DFT results

Q: What does HSE06//r2SCAN+rVV10 give for AlN(0001) with every outermost Al singly capped (NH₂:NH₃ = 3:1), following NH₂ → F ligand exchange at 6.0 nm⁻² (periodic surface cell, 1.00 nm² in area) (remark: the polar slab has an unscreened field)?
A: The shift of the vacuum level from the unmodified surface (against the potential deep in the slab) is 1.01 eV.

Q: What does rev-vdW-DF2//r2SCAN+rVV10 give for originally adsorbate-free β-Si₃N₄(101̄0) with 3.0 × 10¹⁴ N atoms/cm² each replaced by 3 Cl (periodic surface cell, 1.32 nm² in area) (remark: a rebuilt layer, which a real surface needn't reach; this coverage is unstable against its neighbours, or a lower structure was missed)?
A: The shift of the vacuum level from the unmodified surface (against the potential deep in the slab) is -0.08 eV.

Task: estimate the RPBE//r2SCAN+rVV10 result for Si₀.₅Ge₀.₅(100)-(2×1), one Cl on each dimer atom, with 0.8 Cl nm⁻² subsequently substituted by F (periodic surface cell, 1.23 nm² in area) (remark: one random arrangement of the alloy; r2SCAN+rVV10 missed its lab check on level shifts).
Answer: shift of the vacuum level from the unmodified surface (against the potential deep in the slab) 0.07 eV

Q: What does rev-vdW-DF2//r2SCAN+rVV10 give for a reorganized amorphous HfO₂ surface with fluorine after HF adsorption to a coverage of 6.7 nm⁻² (periodic surface cell, 1.20 nm² in area) (remark: a rebuilt layer, which a real surface needn't reach; one patch of a glass that a learned potential made)?
A: The shift of the vacuum level from the unmodified surface (against the potential deep in the slab) is -0.58 eV.

Q: What does rev-vdW-DF2//r2SCAN+rVV10 give for F-containing a-Al₂O₃ after O → 2 F exchange at 0.9 O/nm² (rearranged structure) (periodic surface cell, 1.11 nm² in area) (remark: one patch of a glass that a learned potential made)?
A: The shift of the vacuum level from the unmodified surface (against the potential deep in the slab) is -0.02 eV.

Q: What does HSE06//r2SCAN+rVV10 give for HF-adsorbed fluorinated wurtzite ZnO(0001) (1.8 HF/nm² on a surface with 5.6 bridging F/nm²) (periodic surface cell, 1.08 nm² in area) (remark: a rebuilt layer, which a real surface needn't reach; the polar slab has an unscreened field)?
A: The shift of the vacuum level from the unmodified surface (against the potential deep in the slab) is -0.41 eV.

Q: What does rev-vdW-DF2//r2SCAN+rVV10 give for initially bare GaAs(110), after adsorbing 4.4 HF per nm² (1.35 nm² cell) (remark: r2SCAN+rVV10 missed its lab check on level shifts)?
A: The shift of the vacuum level from the unmodified surface (against the potential deep in the slab) is 1.08 eV.

Q: What does RPBE//r2SCAN+rVV10 give for the surface obtained by adsorbing 2.6 HF per nm² on the bare (101) face of anatase TiO₂ (periodic surface cell, 1.16 nm² in area)?
A: The shift of the vacuum level from the unmodified surface (against the potential deep in the slab) is 0.08 eV.

Task: estimate the RPBE//r2SCAN+rVV10 result for Si(111), each top Si atom capped by one Cl, after adsorption of 1.7 Cl nm⁻² (periodic surface cell, 1.15 nm² in area) (remark: a rebuilt layer, which a real surface needn't reach; r2SCAN+rVV10 missed its lab check on level shifts).
Answer: shift of the vacuum level from the unmodified surface (against the potential deep in the slab) 0.16 eV

Task: estimate the rev-vdW-DF2//r2SCAN+rVV10 result for the initially bare monoclinic ZrO₂ (1̄11) surface at a HF coverage of 0.8 nm⁻² (periodic surface cell, 1.33 nm² in area).
Answer: shift of the vacuum level from the unmodified surface (against the potential deep in the slab) -0.09 eV

Task: estimate the HSE06//r2SCAN+rVV10 result for the clean (110) surface of rutile-phase SnO₂ following HCl adsorption to a coverage of 4.7 molecules/nm² (periodic surface cell, 1.29 nm² in area) (remark: sensitive to the slab's thickness).
Answer: shift of the vacuum level from the unmodified surface (against the potential deep in the slab) -0.02 eV

Q: What does HSE06//r2SCAN+rVV10 give for H-covered InP(110) at a coverage of 4.1 H atoms/nm², starting from the clean surface (periodic surface cell, 1.47 nm² in area) (remark: r2SCAN+rVV10 missed its lab check on level shifts)?
A: The shift of the vacuum level from the unmodified surface (against the potential deep in the slab) is -0.11 eV.